Calculated properties

Cr$_2$F$_5$KO in P4/mmm, transition: Néel by r2SCAN disordered spins, mean field → molecular-field Néel point from a spin-disorder calculation 564 K
FeGeP$_2$ in I$\bar{4}$2d, transition: Néel by PBE disordered spins, mean field → molecular-field Néel point from a spin-disorder calculation 1185 K
CaMnSb$_2$Sr in Cc, transition: Néel by r2SCAN disordered spins → molecular-field Néel point from a spin-disorder calculation 295 K
Cl$_4$Gd$_2$OsSc$_2$ in Cc, transition: Néel by a cell of disordered spins (PBE+U, then mean field) → molecular-field Néel point from a spin-disorder calculation 41 K
Ba2MnTeO6 in Fm-3m, transition: Néel by r2SCAN disordered spins → molecular-field Néel point from a spin-disorder calculation 47 K